Calculated properties

gas-phase ion-pair formation e⁻ + BMeEt → BMe⁺ + C2H5⁻ + e⁻; B2GP-PLYP-D3(BJ)//ωB97X-D3(BJ) (remark: not checked against measurements); minimum energy thermochemically required for the reaction at 0 K: 12.03 eV